First-principles data

When the (001) surface of Y7CuIn8Te16 in Cm is calculated with r²SCAN, the specific surface energy is 0.14 J m-2.

We ran r²SCAN on indium gallium aluminum oxide (In17GaAl6O36) in P1 and found that its ρ is 6.52 g cm⁻³, its energy relative to the most stable decomposition products is 33 meV per atom and its cohesive energy (E_coh) is 4.97 eV atom⁻¹.

When copper magnesium tin sulfide (Cu2MgSnS4) in I-42m is calculated with r²SCAN, the computed E_gap is 0.62 eV. Measurements on it find a band gap of 1.6 eV.

We ran the study of doping limits (r2SCAN, against HSE06's band edges) on AgZn2BO4 in I-42m and found that its n-type doping limit below the CBM is 1.20 eV and its Fermi-level limit for hole doping, measured upward from the top of the valence band is 0.21 eV.

When hafnium nickel rhodium boride (Hf3Ni2Rh3B) in P-62m is calculated with r²SCAN, the ρ is 12.70 g cm⁻³, the energy relative to the most stable decomposition products is 13 meV per atom, the cohesive energy (E_coh) is 6.48 eV atom⁻¹ and the N(E_F) is 0.30 per eV per atom.

We ran the study of a defect (r2SCAN+rVV10, against HSE06's band edges) on Ni on Sn's site in MgIn2SnAs4 in I-42m and found that its defect formation enthalpy at mid-gap E_F under the growth conditions most favourable to the defect is 2.45 eV.

When the (111) surface of GdAg3Br6 in C2 is calculated with r2SCAN+rVV10 (remark: perhaps lowered by a distortion), the specific surface energy is 0.31 J m-2.

We ran r²SCAN on Cu2ZnSnTe2Se2 (100) in P1 and found that its specific surface energy is 0.40 J m-2.

We ran r²SCAN on intermetallic LiNi6Ga6 in Immm and found that its E_form is -0.40 eV atom⁻¹.

When TlAg3Ga20S32 in I-42m is calculated with HSE06, the computed E_g^SOC is 1.86 eV, the ρ is 3.81 g cm⁻³ and the energy relative to the most stable decomposition products is 29 meV per atom.

When Mn6Ga2N in P4/mmm is calculated with r²SCAN, the total magnetic moment per atom is 0.84 μ_B/atom.

We ran r²SCAN on V_S[0] in zirconium zinc sulfide (Zr3ZnS) in Cmcm (S-rich) and found that its ΔE_f is 4.49 eV.